Simulation summary

DFT-r2SCAN predicts that SrRhZnSi2 (space group I-4m2) has a permittivity at 633 nm (ε1) of -0.45 and a permittivity at 633 nm (ε2) of 6.2.
DFT-r2SCAN predicts that Ba2PbCeO6 (space group P21/c, monoclinic) has a computed band gap of 2.5 eV.
r²SCAN+rVV10 predicts that La4ScS7 (space group Cm, monoclinic) has a volume of 25 Å³ per atom.
DFT-r2SCAN gives Tm4Mn4Sn7 (space group I4/mmm) an electrons per atom (filled shells, Tm 5d) of 2.2, a band centre from the Fermi level (filled shells, Tm 5d) of -2.28 eV, an electrons per atom (filled shells, Mn 3d) of 5.6, a band centre from the Fermi level (filled shells, Mn 3d) of -3.07 eV, an electrons per atom (filled shells, Sn 5s) of 1.4 and a band centre from the Fermi level (filled shells, Sn 5s) of -7.70 eV.
r²SCAN+rVV10 predicts that Pu2SeS2 (space group Immm, orthorhombic) has an electron mass (along b) of 15 m_e, an electron mass (along c) of 23 m_e and an electron mass (along a) of 23 m_e.
DFT-r2SCAN predicts that Zn2Ge3O8 (space group P4332, cubic) has a r2SCAN gap without the coupling of 3.35 eV.
DFT-r2SCAN predicts that AgAuZn4 (space group C2/m, monoclinic) has a mean Bader charge (Ag) of -0.17 e, a mean Bader charge (Au) of -0.61 e and a mean Bader charge (Zn) of 0.19 e.
r²SCAN+rVV10 gives Tl3Mn2HfSe6 (space group C2/m) a mean Bader charge (Tl) of 0.55 e, a mean Bader charge (Mn) of 1.20 e, a mean Bader charge (Hf) of 2.10 e and a mean Bader charge (Se) of -1.02 e.
r²SCAN+U predicts that Na5Ca2Fe3(PO4)6 (space group P1, triclinic) has an energy above hull of 0.0 meV/atom and a density of 3.37 g/cm³.
DFT-r2SCAN gives Sc2CoPdC (space group P4/mmm) a field gradient Vzz (Sc) of -7.12 ×10²¹ V/m², a field gradient's asymmetry (Sc) of 0.21, a quadrupole coupling size (Sc) of 37.9 MHz, a highest NQR line (Sc) of 8.08 MHz, a field gradient Vzz (Co) of -8.80 ×10²¹ V/m² and a field gradient's asymmetry (Co) of 0.00.
DFT-r2SCAN predicts that AmReH9 (space group P63/mmc, hexagonal) has a site moments (Am) of 6.25 μB and a site moments (Re) of 0.05 μB.
DFT-r2SCAN gives U2Ga3Al (space group P63/mmc) a resistivity times mean free path along worst axis of 39.6 ×10⁻¹⁶ Ω m².